Calculated properties

With HSE, we obtain for AgCa7O16V8 (C2) (remark: the magnetic order is undecided) a largest atomic moment of 2.24 μB, a magnetisation of 0.03 T and a lead of parallel spins over the best other order of -113 meV per magnetic atom. Calculations on holmium orthovanadate (HoVO4) (I4_1/amd) with the study of doping limits (r2SCAN, against HSE06's band edges) yield a n-type doping limit below the conduction-band bottom of -0.911 eV and a p-type doping limit above the valence-band top of 0.90 eV. Calculations on AgIn2Li2 (R-3m) with r²SCAN yield a net moment of 0.0 μB per atom. With r²SCAN, we obtain for AlCTaTi(10-11) (P-3m1) a surface energy of 2.4 J/m². With r²SCAN, we obtain for Hf7O16W (Fm-3m) a net moment of 0.0 μB per atom. Calculations on Ag6Ge2Sr (P4/mmm) with r²SCAN yield a shear modulus of 27 GPa and a Young's modulus of 72 GPa. With RPBE, we obtain for Fe3NPt(1 0 0) (Pm-3m) (slab: large) an adsorption energy of O by RPBE of 0.522 eV. Calculations on O19Os6Sr4 (I23) with r²SCAN yield an energy of formation of -1.8 eV per atom.